Simulation summary

| formula | symmetry | functional | result | lab value |
|---|---|---|---|---|
| PbB4O7 | Pmn21 | DFT-HSE06 | calculated smallest direct band-gap energy E_g,dir 6.28 eV; calculated electronic band gap E_g with SOC included 5.06 eV; density 5.86 g/cm^3; signed distance to the hull of all other phases (positive above) -41 meV per atom | density = 5.85 g/cm³ |
| Os2 Sn1 Ta7 | R3̄m | DFT-r2SCAN | calculated band-gap energy 0.00 eV | - |